| crystal | space group | case | method | remark | result |
|---|---|---|---|---|---|
| HCl attack on an In(OH)F(H2O)-NHIn(OH)2(H2O) cluster representing InN with In–N bond rupture in aqueous medium | - | reactants plus 3 explicit H2O, preformed etchant complex conc. 1 M, incoming group attaches to the metal first | ωB97M-V/SMD//B3LYP-D4 | this method missed its lab check; the metal has fewer neighbors than in many solids, so may react far more easily than its film; the metal may hold too few waters; ωB97M-V's barriers on metals are below measured ones; forms with a further bridge, which can be much lower, were left out | Gibbs energy barrier at 25 °C (largest rise from the reactants or any minimum reached first) 69.1 kJ/mol; log10 of the Eyring rate per bond in s⁻¹ (25 °C, 1 mol/L of preassociated etchant) 0.7 |
| polar orthorhombic HfO2 (space group 29) with cation-site Mg at 3.12% and compensating O vacancies on 1.56% of the O sublattice | - | (001) thin film under -3% epitaxial strain, equal biaxial, one Hf31MgO63 SQS supercell, single-domain, Cartesian 1 along the longest lattice vector of the polar cell, 3 along +P with fluorite as the zero of polarization | LDA | not checked against measurements | piezoelectric constant d33,f of a clamped film (along its normal) -0.94 pm/V |
| H2O2 + Ga(OH)2(OGaF(OH)(H2O))(H2O) → GaF(OH)(OOH)(H2O) + Ga(OH)3(H2O) in aqueous solution | - | undissociated solutes at 1 mol L⁻¹ in pure water, no explicit solvent molecules | PBE0-D3(BJ)/SMD//B3LYP-D4 | checked against only a few measurements | Gibbs energy of reaction at 25 °C 54.6 kJ/mol |
| wurtzite AlN with 25% Sr and 25% Ti on the cation sublattice | - | fully relaxed, single Al24Sr12Ti12N48 SQS | HSE06 | not checked against measurements | lattice constant a 3.374 Å; lattice constant c 5.235 Å |
| vertical stack of monolayer HfS2 (top) and polar monolayer CuInP2S6 (bottom) | - | √3×√3 on 1×1 cells, rotated by 30°, the polar layer strained to fit, as the polar layer's dipole switches from away from HfS2 to toward it | HSE06-D3(BJ) on r2SCAN+rVV10 geometries | not checked against measurements; probably too large, from the D3 term | change in energy -4.00 meV/Å² |
| amorphous In-Ga-Zn-O (In:Ga:Zn = 5:1:6) | - | nearest metal to an H on metal at an O vacancy holding one H (charge -1; with two electrons trapped on metals) | HSE06 on r2SCAN geometries | such values missed their lab check; a learned potential made the glass; most sites may ionize in a larger cell; some sites aren't minima in HSE06; some sites include a lasting rearrangement of the glass; most sites are probably less stable than at charge +1 | size of the quadrupole coupling C_Q of ⁷¹Ga (mean over 4 sites where that is Ga) 19.9 MHz; size of the quadrupole coupling C_Q of ⁷¹Ga (lowest of 4 sites where that is Ga) 15.6 MHz; size of the quadrupole coupling C_Q of ⁷¹Ga (highest of 4 sites where that is Ga) 27.4 MHz; scatter (1σ) of the size of the quadrupole coupling C_Q of ⁷¹Ga (over 4 sites where that is Ga) 5.1 MHz |
| adsorbate-free Ge(100)-p(2×2), buckled dimers | - | etch step CH3Cl(g) → CH3 (on 1 Ge) + Cl (on 1 Ge) (CH3Cl breaking its C-Cl bond), surface area of 1.28 nm² per cell | r2SCAN+rVV10 | - | Cl-C distance at the transition state (a bond that the reaction breaks) 2.15 Å; lower bound on the transition state's imaginary frequency 406 cm-1 |
| tBuOH adsorbed on Ru(0001), with a quarter layer of O in hcp hollows (2×2) | - | coverage 0.99 per nm², intact | vdW-DF2 | - | shortest bond from adsorbate O to surface Ru 2.37 Å |
| polar orthorhombic (Pca21) Hf0.5Zr0.5O2 with Ca on 3.12% of the cation sites and compensating vacancies on 1.56% of the O sites | - | (111) film at -2% biaxial strain, one quasi-random Zr16Hf15CaO63 cell | PBEsol | not checked against measurements | lattice constant a 5.198 Å; lattice constant b 5.010 Å; lattice constant c 5.048 Å |
| splitting of WO2(OH)-OWO2OH (model cluster for WO3) at its W–O bond by the HF2⁻ anion together with the NH4⁺ cation in aqueous medium | - | etchant conc. 1 M, its parts pre-associated, 3 added explicit waters, alternate to the lowest path located, metal takes up the entering group first | r2SCAN-D4/SMD//B3LYP-D4 | this method missed its lab check; the metal has fewer neighbors than in many solids, so may react far more easily than its film; the metal may hold too few waters; ωB97M-V's barriers on metals are below measured ones; forms with a further bridge, which can be much lower, were left out | Gibbs energy barrier at 25 °C (largest rise from the reactants or any minimum reached first) 48.5 kJ/mol |
| additional O atom in a-Ti37Al27C36 | - | averaged over supercells, no ZPE correction | PBEsol on rescaled r2SCAN geometries | not checked against measurements; the glass itself settled at a site, which makes this unsure; a site's energy may be too low, if the glass itself settled; a most stable site has a host atom moved to another place, and a lower one may have been missed; a learned potential made the glass | solution energy at the most stable site (per atom, from triplet O2 gas) -4.43 eV |
| beta-Si3N4 | P63/m | silicon-on-nitrogen antisite adjacent to a vacancy on the nitrogen sublattice, 3-fold Si-coordinated N site (mean distance 1.73 Å) and 3-fold Si-coordinated N site (mean distance 1.74 Å), total magnetic moment 0 μB for q = +2 and 1 μB for q = +1, metastable configuration for q = +2 | HISS | such values missed their lab check | vertical emission energy if radiative (electron capture at charge +2) 3.47 eV; vertical photoionization energy (electron release from charge +1) 5.77 eV; vertical emission energy if radiative (hole capture at charge +1) 0.86 eV; vertical photoionization energy (hole release from charge +2) 3.16 eV |
| adsorbate-free Rh (111) facet | - | Zr atom (bonded to 4 Cl, and to 4 Rh of the surface) of intact adsorbed ZrCl4, surface concentration Γ = 1.01 nm⁻² | r2SCAN+rVV10 | - | shortest bond length Zr-Cl 2.51 Å; longest bond length Zr-Cl 2.57 Å; shortest bond length Zr-Rh (to the surface) 2.35 Å; longest bond length Zr-Rh (to the surface) 3.24 Å; height above the adsorbate-free surface's top heavy atom 2.2 Å |
| AlN | P63mc | recoiling N atom, wurtzite structure, bonded to 4 Al, 192-atom cell at 0 K, kicked along [0.11 0.08 -0.19 -1], 10° from pointing at a bonded neighbour, on a line that passes 0.3 Å from the Al atom 1.9 Å ahead, one trajectory after a recoil of 51.4 eV | r2SCAN | not checked against measurements | energy stored in the relaxed damage 9.56 eV |
| Si(100)-(2×1), with one OH and one H on each dimer, and every OH on the same side of the row, after replacing 0.8 OH per nm² by F | - | 1.18 nm² cell | HSE06//r2SCAN+rVV10 | r2SCAN+rVV10 missed its lab check on level shifts | shift of the vacuum level from the unmodified surface (against the potential deep in the slab) 0.25 eV |
| zinc blende Al0.67Sc0.33N doped with Ge on 6.25% of cation sites, charge-compensated by cation vacancies on 2.08% of cation sites | - | fully relaxed, single Al28Sc16Ge3N48 SQS | LDA | not checked against measurements | lattice constant a 4.507 Å |
| N vacancy in the near-interface region of Si3N4 on polar-face Al0.25Ga0.75N | - | 1.4 Å into amorphous Si3N4 from interface 2 (N face, (000-1), of Al0.25Ga0.75N), site bonded to 3 Si | HSE06 | one site in one model; a metastable level; not converged with the cell's size; this method missed its lab check; includes rebonding | vertical level above valence band of Al0.25Ga0.75N (charge 0 to -1) 4.29 eV; relaxation energy after the vertical transition (charge 0 to -1) 1.88 eV; vertical level above valence band of Al0.25Ga0.75N (charge -1 to 0) 1.06 eV; relaxation energy after the vertical transition (charge -1 to 0) 1.35 eV; mass-weighted displacement ΔQ between the charge states (0/-1) 7.0 amu^½ Å |
| hydroxylated bixbyite In2O3(111) surface with 3.4 bridging OH/nm² | - | band of the bend of OH bonded to three In (the higher in wavenumber of 2 such; one mode per cell) at the reacting site after the step O-H* + MoO2Cl2 → O-MoO2Cl* + HCl, in-plane cell area of 1.8 nm² | PBEsol | not checked against measurements; noisy force constants; the product may have lower forms; rough, from few k-points | infrared intensity (per cell, summed over both in-plane directions) 120 km/mol |
| Pt(111) with 3.7×10¹⁴ F/cm² on its terrace | - | etch step *PtF3 + *F → PtF4(g) (the Pt is an adatom, and takes F from the terrace), surface area of 1.07 nm² per cell | rev-vdW-DF2//r2SCAN+rVV10 | not checked against measurements | reaction energy (to the adsorbed products, before desorption) 0.03 eV; reaction energy (to the adsorbed product in its lowest form found) -0.21 eV |
| Pca2_1 ZrO2:Si with 3.12% Si on the cation sublattice and 1.56% uncompensated O vacancies on the O sublattice | - | fully relaxed, one Zr31SiO63 SQS, lowest unconstrained polarization switching pathway found for 32 f.u. | r2SCAN | not checked against measurements; may be too low; the saddle is unconfirmed; a path that begins at a vacancy wasn't tried | switching barrier 58.9 meV per formula unit |
| hydroxylated α-Al2O3(0001), with 15.3 bridging OH per nm² | - | band of the Mo-O stretch of O bonded to Al and Mo (one mode per cell) at the reacting site before the step O-MoF5* + H2O → O-MoF4(OH)* + HF (earlier: MoF6 binds at O-H and loses F as HF), 1.4 nm² cell | r2SCAN+rVV10 | - | mean length of the stretching bonds 1.759 Å; Cartesian force constant between the bond's two atoms (along the bond) 31.9 eV/Å² |
| LaGa6 | P4/nbm | r2SCAN structure | HSE06 + Boltzmann transport with a constant mean free path | not checked against measurements | transverse orbital magnetoresistance Δρ/ρ (averaged over three axes, with field times mean free path at 100 T nm) 4.4 %; transverse orbital magnetoresistance Δρ/ρ (averaged over three axes, with field times mean free path at 1000 T nm) 97 %; longitudinal orbital magnetoresistance Δρ/ρ (averaged over three axes, with field times mean free path at 100 T nm) 0.46 %; longitudinal orbital magnetoresistance Δρ/ρ (averaged over three axes, with field times mean free path at 1000 T nm) 5.1 % |
| a free-standing (112) film of 4 cation layers cut from tetragonal (P42/nmc) ZrO2 | - | indexed on a 3.6 × 3.6 × 5.2 Å cell, bare | one-shot HSE06 on r2SCAN+rVV10 orbitals and geometries | not checked against measurements | energy of the crystal that it was cut from relative to the bulk monoclinic (P21/c) phase 96.6 meV per cation |
| tetragonal Ru2Al3 | I4/mmm | interstitial fluorine | r2SCAN | not checked against measurements | formation energy relative to that of F's most stable site (extreme Ru-rich limit, where a native defect costs no energy) 0.00 eV; formation energy relative to that of F's most stable site (extreme Al-rich limit, where a native defect costs no energy) 2.04 eV; formation energy relative to that of F's most stable site (chemical potentials midway between their two extremes) 0.97 eV |
| Si-O bond-breaking step in the etching of borosilicate glass by aqueous F⁻ (cluster model SiF3-OB(OH)2) | - | 3 additional explicit water molecules, 1 M etchant, associative mechanism | ωB97M-V/C-PCM//B3LYP-D4 | this method missed its lab check; no saddle was found, so a constrained structure stands in for it | Gibbs energy of the first transition state relative to the separated reactants (Si-F forms, 25 °C) 19.3 kJ/mol |
| gas-phase dissociative ionization e⁻ + Hmmp → mmp⁺ (rearranged) + H + 2 e⁻ | - | parent molecule: 1-methoxy-2-methyl-2-propanol, mmp: 1-methoxy-2-methyl-2-propoxyl radical | ωB97M-V//ωB97X-D3(BJ) | - | thermochemical threshold energy at 0 K 9.95 eV |
| gas-phase reaction Ti(NMe2)3(OtBu) → Ti(NMe2)3 + OtBu | - | - | ωB97M(2)//PBE0-D3(BJ) | not checked against measurements | bond dissociation enthalpy at 298 K 461.8 kJ/mol |
| Ni substituting for Al at the Σ7 (321)[-111] symmetric tilt grain boundary in CsCl-type NiAl | - | 1.09 solute atoms per nm² | PBEsol + Landauer transport | the same calculation in r2SCAN missed its lab check on pure metals' clean boundaries; may not be converged; the boundary changed form in its last relaxation | specific resistance added to the clean boundary's 0.035 fΩ m²; specific resistance 0.744 fΩ m²; mean electron reflection probability 43.8 %; Landauer conductance per area 0.5888 ×10¹⁵ S/m² |
| a-HfO2 with a surface OH coverage of 6.7 per nm² | - | reaction O-H* + Ru(PhEt)(Et-chd) → O-Ru(Et-chd)(PhEt·H)* (Ru(PhEt)(Et-chd) = (1-ethyl-1,4-cyclohexadiene)(ethylbenzene)ruthenium), supercell area 1.19 nm², p_gas = 10 Pa | transition-state theory on optB88-vdW//r2SCAN+rVV10 | r2SCAN+rVV10 missed its lab check on sticking probabilities; a lower path may exist; crowded by its periodic images; one patch of a glass that a learned potential made; with estimated vibrations | log10 of the rate constant of the reaction from the adsorbed state in s⁻¹ (250 °C) -5.2 |
| wurtzite GaN with a nitrogen vacancy at a 180° domain wall on the (10-10) plane | - | inversion domain boundary of zigzag IDB* type, charge state +3, wall area per defect 99 Å², wall advancing as a flat plane | r2SCAN on r2SCAN+rVV10 geometries | not checked against measurements; uncorrected for its images' field, which can attract the wall | barrier for the wall to step through the defect (easier direction) 2.318 eV; barrier for the wall to step through the defect (harder direction) 3.080 eV; highest overall climb for the wall to pass the defect (easier direction) 3.892 eV; highest overall climb for the wall to pass the defect (harder direction) 3.911 eV |
| Hf0.5Zr0.5O2 in the centrosymmetric orthorhombic Pbcn structure with tantalum substituting for 3.12% of the cations and nitrogen for 1.56% of the anions | - | fully relaxed, single Zr16Hf15TaO63N SQS | r2SCAN+rVV10 | - | effective coordination number of O 2.9; mean bond length of O 2.087 Å; effective coordination number of N 2.5; mean bond length of N 2.004 Å |
| amorphous HfSiO4 | - | reaction Hf-O + HCl → Hf-Cl + H-O of one molecule with one Hf-O bond, at one 1.99 Å bond picked for a low transition state, with the attacked Hf bonded to 5 O, and the leaving O to 1 Si and 1 Hf at an angle of 109° to the bond | PBE0-D3(BJ) on r2SCAN+rVV10 geometries | a learned potential made the glass; the attacked bond doesn't fully break | theoretical gap of the cell at Γ (at the transition state) 6.54 eV; theoretical gap of the cell at Γ (in the product) 6.23 eV |